Calculated properties

Formula & Symmetry & Case & Theory & Remark & Result \\
\hline
Zr2MoN (zirconium molybdenum nitride) & Immm & - & LAK & - & density of states within about 0.2 eV of the Fermi energy 0.667 states/eV per atom; ⟨v_F⟩ 2.893 10⁵ m/s \\
TaNb2N5 (tantalum niobium nitride) & Cmc21 & - & AM05 & - & hole conductivity effective mass (directional harmonic mean) 0.539 m_e \\
Ba2YAu5S6 (barium yttrium gold sulfide) & C2/m & at the lattice parameters of Ba2YAg5S6 & PBEsol & doubtful & relative permittivity ε_r (electronic contribution, averaged over directions) 10.51; direction-averaged n(0) 3.241 \\
Hf-Mo compound Hf2Mo & I4/mmm & - & PBEsol & - & lowest zone-centre optic mode frequency (negative when imaginary) 86.55 cm-1 \\
Ba-Pt-Au compound BaPtAu4 & Cmmm & - & HSE06 & - & density of states within about 0.4 eV of the Fermi energy 0.259 states/eV per atom; G_Hill 38.10 GPa; polycrystalline Young's modulus (Hill) 101.6 GPa; max. Γ phonon freq. (computed cell) 167.8 cm-1; E_mix (ref. BaPt5 and BaAu5, both P6/mmm) -46.83 meV per atom; Voigt-Reuss-Hill Poisson ratio ν_VRH 0.333 \\
PbZn3Se3Te & P3m1 & - & r²SCAN & - & V/N 27.2 Å^3/atom \\
CoLaPoO6 & P312 & (0001) in-plane biaxial strain of +4.5% & r²SCAN & - & (0001) out-of-plane strain -4.839 % \\
V-Ni-Pd compound V4NiPd & P2/m & - & HSE06 & - & density of states within about 0.4 eV of the Fermi energy 0.720 states/eV per atom \\
AlScPAs & R3m & - & MS-B86bl & - & V/N 25.1 Å^3/atom \\
V3Nb3Pt2 & R32 & - & r²SCAN & doubtful: the average over energy may be far from the value at the Fermi level itself, and can even change the other way & density of states within about 0.2 eV of the Fermi energy 1.397 states/eV per atom \\
La6LuScO2 (lanthanum lutetium scandium oxide) & Fm-3m & (001) in-plane biaxial strain of +0.5% & HSE06 & - & density of states within about 0.2 eV of the Fermi energy 0.678 states/eV per atom; strain energy per atom 0.415 meV per atom; average of the two in-plane principal stresses (tension taken as positive) 0.460 GPa \\
NaLi2LaP2 (sodium lithium lanthanum phosphide) & P-3m1 & - & PET-OMat-S (machine-learned potential) & without LO-TO splitting & highest optical phonon frequency at Γ 387 cm-1 \\
Co2GaGe (cobalt gallium germanide) & Fm-3m & under biaxial strain of +4.5% in the (001) plane, other dimensions fixed & HSE06 & - & calculated band gap 0.00 eV \\
lonsdaleite silicon & - & - & PBEsol & - & lowest zone-centre optic mode frequency (negative when imaginary) 93.17 cm-1 \\
ordered Mg0.5Zn0.5Pt3 & Fm-3m & - & HSE06 & - & calculated band gap 0.00 eV \\
Nb5Pb3 & Cmmm & - & HSE06 & without LO-TO splitting & highest optical phonon frequency at Γ 229 cm-1 \\
AlNaPH & P63mc & - & PBEsol & - & V/N 17.2 Å^3/atom \\
InSnSb & P3m1 & - & OFR2 & - & V/N 28.4 Å^3/atom \\
La-Y-Cu compound LaY2Cu & P4mm & - & r²SCAN & doubtful & ⟨v_F⟩ 2.407 10⁵ m/s \\
MgBaPF & P4/nmm & - & vdW-DF-C09 & - & V/N 21.8 Å^3/atom \\
Cu2CaSiTe4 & I-42m & - & r²SCAN & - & calculated density 4.959 g/cm^3; mean nearest-neighbour distance 2.620 angstrom; a-axis length 6.531 angstrom; unit cell dimension c 11.08 angstrom; ⟨d⟩ from the Te site to its 3 NNs 2.593 angstrom \\
Sr2AuP (strontium gold phosphide) & R3m & at the lattice parameters of Ba2AuP & r²SCAN & - & mean nearest-neighbour distance 3.216 angstrom; ⟨d⟩ from the Sr site to its 6 NNs 3.347 angstrom \\
BaCdW2O8 (barium cadmium tungsten oxide) & I-4m2 & - & r²SCAN & - & V/N 16.9 Å^3/atom \\
Sc-Ni-Ag compound ScNi4Ag & F-43m & - & HSE06 & - & density of states within about 0.2 eV of the Fermi energy 0.397 states/eV per atom \\
HfTaW2C4 (hafnium tantalum tungsten carbide) & Cmmm & - & SevenNet-l3i5 (machine-learned potential) & - & lowest zone-centre optic mode frequency (negative when imaginary) -83.51 cm-1 \\
Mg-La-Pd compound Mg2La2Pd & I4/mmm & - & vdW-DF-C09 & - & calculated band gap 0.00 eV \\
Mg-Y-Pd-Ag compound MgYPdAg & F-43m & - & SevenNet-0 (machine-learned potential) & - & G_Hill 12.95 GPa; polycrystalline Young's modulus (Hill) 36.66 GPa; Voigt-Reuss-Hill Poisson ratio ν_VRH 0.415; polycrystalline longitudinal sound velocity 3.678 km/s; shear sound speed (polycrystalline) 1.399 km/s; Θ_D (elastic) 172.5 K \\
RbBa2TaO5 (rubidium barium tantalum oxide) & Immm & - & SevenNet-l3i5+D3(BJ) (machine-learned potential) & - & lowest zone-centre optic mode frequency (negative when imaginary) 54.62 cm-1 \\
gallium orthoarsenate & I41/amd & - & r2SCAN+D3(BJ) & - & relative permittivity ε_r (electronic contribution, averaged over directions) 3.941; direction-averaged n(0) 1.985; birefringence (n_e − n_o) 0.140 \\
Ti-Nb compound TiNb4 & R-3m & - & LDA & - & calculated band gap 0.00 eV \\
La2Si2Te & R-3m & - & HSE06 & - & ΔE_f -1.22 eV/atom \\
ordered Sn0.5Ge0.25Si0.25 & R3m & (0001) in-plane biaxial strain of -1.5% & r²SCAN & - & strain energy per atom 5.925 meV per atom; average of the two in-plane principal stresses (tension taken as positive) -2.243 GPa \\